Compound & Space group & System & Functional & Result \\
\hline
intermetallic CoRu & No. 51 & (111) surface plane & RPBE & vacuum work function 4.7 eV \\
Heusler Ru$_2$HfSn & No. 225 & (110) surface plane & r2SCAN+rVV10 & vacuum work function 4.3 eV \\
SrHo$_2$Te$_4$ (strontium holmium telluride) & No. 62 & - & r2SCAN+rVV10 & G 22 GPa; E-modulus 58 GPa \\
MgHg$_2$CdS$_4$ (magnesium mercury cadmium sulfide) & No. 121 & - & r2SCAN+rVV10 & calculated band gap E$_g$ 1.1 eV \\